Calculated properties

monoclinic ZrO₂ in P2₁/c, V_{O}-Ge_{Zr} associate, charge -2, on the O site with 3 Zr at 2.05 to 2.16 Å, atom: Zr with 6 O at 2.05 to 2.30 Å, 2.2 Å from the defect / HSE06 ΔSCF on r2SCAN geometries (remark: such values missed their lab check, which had only other elements) / Zr 3d core-level shift relative to the perfect crystal: -1.73 eV
amorphous ZrO2 on amorphous Al2O3, Zr atom (bonded to 5 O at 1.97 to 2.29 Å; 2.1 Å from the defect's centre; 0.4 Å into the amorphous ZrO2 from the interface) at an O vacancy (charge 0; 0.3 Å into the amorphous Al2O3 from the interface) in a stack / PBEsol ΔSCF on HSE06 geometries (remark: atoms' shifts narrowly missed their lab check; one small model of the interface) / Zr 3d CLS vs. the same atom with the defect absent: -0.74 eV / initial-state term of ΔEB(Zr 3d) relative to the same atom in the defect-free model: -0.32 eV / screening part of the defect-induced Zr 3d core-level shift (same atom, with vs. without the defect): -0.42 eV
tetragonal ZrSiO₄ in I4₁/amd, point defect Hᵢ, charge +1, atom: Zr with 8 O at 2.09 to 2.49 Å, 2.9 Å from the defect / PBEsol ΔSCF on r2SCAN geometries (remark: such values missed their lab check, which had only other elements) / Zr 3d core-level shift relative to the perfect crystal: 0.43 eV
amorphous Hf0.5Zr0.5O2 on amorphous SiO2, Zr atom (bonded to 8 O at 2.05 to 2.48 Å; 2.1 Å into the amorphous Hf0.5Zr0.5O2 from the interface) in a stack / PBEsol ΔSCF on HSE06 geometries (remark: atoms' shifts narrowly missed their lab check; one small model of the interface) / Zr 3d binding energy shift relative to the average inside the amorphous Hf₀.₅Zr₀.₅O₂: 0.35 eV / initial-state shift ΔEB of the Zr 3d level relative to its mean in the interior of the amorphous Hf₀.₅Zr₀.₅O₂: 0.37 eV / ΔBE(Zr 3d) from final-state screening (vs. a-Hf₀.₅Zr₀.₅O₂ interior average): -0.02 eV
TiN(001)/m-ZrO₂(010)/TiN(001) stack with 5.5 extra O atoms per nm², Zr atom (bonded to 7 O at 2.12 to 2.38 Å; 3.3 Å into the monoclinic ZrO2(010) from the electrode's outer plane) in a stack / PBEsol ΔSCF on r2SCAN geometries (remark: atoms' shifts narrowly missed their lab check; one small model of the interface; a final state screened by an electron from the metal, up to 1 eV under the poorly screened one; the shift's zero is unsure by a few tenths of an eV) / Zr 3d core-level shift with respect to the mean binding energy 3–5.5 Å from the metal in m-ZrO₂(010): 0.07 eV / initial-state Zr 3d CLS vs. the mean line in m-ZrO₂(010) 3–5.5 Å from the metal: 0.30 eV / final-state contribution to the Zr 3d core-level shift relative to the mean line 3 to 5.5 Å from the metal in monoclinic ZrO₂(010): -0.23 eV
monoclinic ordered Hf₀.₅Zr₀.₅O₂ in Pc, C_{O}-C_{O} associate, polar orthorhombic phase, Hf and Zr in alternate (001) planes, charge 0, on the O site with 2 Hf at 2.12 to 2.24 Å and 2 Zr at 2.15 to 2.26 Å and the O site with 2 Hf at 2.13 to 2.25 Å and 2 Zr at 2.13 to 2.26 Å, atom: Zr with 5 O at 2.05 to 2.28 Å and 2 C at 2.18 to 2.19 Å, 2.2 Å from the defect / PBEsol ΔSCF on r2SCAN geometries (remark: such values missed their lab check, which had only other elements; less sure, as charge may have moved towards the hole) / Zr 3d core-level shift relative to the perfect crystal: -1.56 eV
ZrO₂/SiO₂ on a (001)-oriented silicon substrate, Zr atom (bonded to 7 O at 1.96 to 2.41 Å; 0.3 Å into the amorphous SiO2 from the SiO2/ZrO2 interface nearest the channel's lower face) in a stack / r2SCAN ΔSCF on HSE06 geometries (remark: atoms' shifts narrowly missed their lab check; one small model of the interface; a final state kept from drawing electrons into an empty level; includes this model's interface dipole) / Zr 3d binding energy shift relative to the average inside the amorphous ZrO₂: 0.14 eV